Simulation summary

Crystal & Symmetry & Functional & Long-wavelength index of refraction & Optical permittivity ε$_{opt}$ & Refractive index at 589 nm & Long-wavelength Δn & Birefringence at 589 nm & Abbe number \\
\hline
Nb$_2$GaF$_{11}$ & Ibam & r2SCAN shifted to the HSE06 gap & 1.63 & 2.67 & 1.67 & 0.064 & 0.077 & 23 \\